Computed values

Compound	Space group	Theory	Atomic volume [Å^3/atom]
PdNi2Ag2In	P3m1	GGA-PBEsol	14.7